Computed values

PtSbAs (P213), temperature: 900, bands: hse06, carriers: holes, doping: 19 by AMSET without the carriers' screening of phonons (r2SCAN's bands fitted to HSE06's, with spin-orbit coupling) -> hole POP scattering rate at 900 K (undoped crystal) 20.9 per ps, Seebeck coefficient calculated with AMSET at 900 K and a hole concentration of 10¹⁹ cm⁻³ 128 μV K⁻¹
MgSb4Zn (Pc), temperature: 900, bands: hse06, carriers: holes, doping: 19 by AMSET without the carriers' screening of phonons (r2SCAN's bands fitted to HSE06's, with spin-orbit coupling) -> hole POP scattering rate at 900 K (undoped crystal) 57.7 per ps, Seebeck coefficient calculated with AMSET at 900 K and a hole concentration of 10¹⁹ cm⁻³ 476 μV K⁻¹